Rb2Ni3As4 (Fmmm) by r2SCAN+rVV10 → density 4.85 g/cm³, cohesive energy 3.44 eV/atom, states at Fermi level 0.51 per eV per atom